First-principles data

| formula | space group | functional | result |
|---|---|---|---|
| S6SnTaTi | P3m1 | DFT-LDA | density of states within about 0.2 eV of the Fermi level 0.323 states/eV per atom |
| B2NP | P-4m2 | AM05 | calculated band gap 0.38 eV |
| CNi6Zn2 | Fm-3m | DFT-LDA | density of states within about 0.2 eV of the Fermi level 0.184 states/eV per atom |
| VW3 | Immm | SevenNet-0 (machine-learned potential) | shear modulus (Hill average) 37.28 GPa; Young's modulus (Hill average) 107.3 GPa; Poisson's ratio (Hill average) 0.439; longitudinal speed of sound in a polycrystal 4.610 km/s; transverse speed of sound in a polycrystal 1.525 km/s; elastic Debye temperature 206.7 K |